Simulation summary

We ran r2SCAN on a complex of a N atom occupying an As lattice site and a Sn atom occupying a Ga lattice site in cubic GaAs and found that its lowest obtained energy ΔE_min at 4.7 Å defect spacing and charge +1, measured from the closest-pair configuration is -0.03 eV.
We ran r2SCAN on a complex of an As atom occupying a Si lattice site and a Sn atom occupying a Ge lattice site in zinc-blende Si₀.₅Ge₀.₅ (an ordered alloy) (remark: As_Si–Sn_Ge(+1) can rearrange into a lower defect) and found that its lowest obtained energy ΔE_min at 4.6 Å defect spacing and charge +1, measured from the closest-pair configuration is 0.15 eV.
We ran r2SCAN on O on N's site next to S on N's site in BN (F-43m) and found that its lowest obtained energy ΔE_min at 3.61 Å defect spacing and charge +2, measured from the closest-pair configuration is -0.19 eV.
We ran r2SCAN on a complex of a F atom occupying an O lattice site and a Sn atom occupying a Hf lattice site in monoclinic HfO₂ (P2₁/c, monoclinic) and found that its lowest obtained energy ΔE_min at 3.57 Å defect spacing and charge +1, measured from the closest-pair configuration is 0.09 eV, its lowest obtained energy ΔE_min at 3.73 Å defect spacing and charge +1, measured from the closest-pair configuration is 0.09 eV, its lowest obtained energy ΔE_min at 3.92 Å defect spacing and charge +1, measured from the closest-pair configuration is 0.09 eV, its lowest obtained energy ΔE_min at 4.28 Å defect spacing and charge +1, measured from the closest-pair configuration is 0.06 eV, its lowest obtained energy ΔE_min at 4.52 Å defect spacing and charge +1, measured from the closest-pair configuration is 0.08 eV and its lowest obtained energy ΔE_min at 4.77 Å defect spacing and charge +1, measured from the closest-pair configuration is 0.08 eV.
We ran r2SCAN on a complex of a N atom occupying an O lattice site and a Sn atom occupying a Zn lattice site in zincite (ZnO) and found that its lowest obtained energy ΔE_min at 3.23 Å defect spacing and charge +1, measured from the closest-pair configuration is 0.41 eV, its lowest obtained energy ΔE_min at 3.79 Å defect spacing and charge +1, measured from the closest-pair configuration is 0.93 eV and its lowest obtained energy ΔE_min at 4.57 Å defect spacing and charge +1, measured from the closest-pair configuration is 1.03 eV.
When a complex of C at a substitutional site and In at a substitutional site in α-Ge is calculated with r2SCAN, the lowest obtained energy ΔE_min at 4.01 Å defect spacing and charge -1, measured from the closest-pair configuration is 0.52 eV, the lowest obtained energy ΔE_min at 4.71 Å defect spacing and charge -1, measured from the closest-pair configuration is 0.67 eV and the lowest obtained energy ΔE_min at 5.68 Å defect spacing and charge -1, measured from the closest-pair configuration is 0.61 eV.
When P on Si's site next to Si on Hf's site in HfSiO4 (I41/amd) is calculated with r2SCAN, the lowest obtained energy ΔE_min at 4.65 Å defect spacing and charge +1, measured from the closest-pair configuration is 0.56 eV.
When a complex of an Al atom occupying a Si lattice site and a Ge atom occupying a Si lattice site in 4H-SiC is calculated with r2SCAN, the lowest obtained energy ΔE_min at 4.36 Å defect spacing and charge -1, measured from the closest-pair configuration is -0.06 eV.